Computed values

- SrCa2Ga2 (P4/mbm): PBEsol atomic volume 29.0 Å³ per atom
- SrPtPd2As (C2/m), Y substituting for Sr, 1 in 6: HSEsol average DOS within approximately ±0.4 eV of the Fermi level 0.335 states/eV per atom